compound, symmetry, theory, remark, bulk modulus [GPa]
Pd₆Rh₂Mn, "C2/m, #12", SevenNet-0 (machine-learned potential), not the ground state, 155